DFT results

Q: What does RPA on RPBE's orbitals, for r2SCAN's lowest face give for B2 TiBe?
A: The surface energy by the RPA is 2.70 J/m².